Simulation summary

Crystal & Space group & Method & CIELAB lightness & CIE a* & b* value & C* value in CIELAB color space \\
\hline
Ca2Pt2In3Ga & Cm & DFT (r2SCAN) & 76 & 5 & -1 & 5 \\
Ir$_{3}$RhY$_{2}$P$_{4}$ & P$\bar{4}$m2, tetragonal & DFT (r2SCAN) & 72 & 0.00 & 3 & 3 \\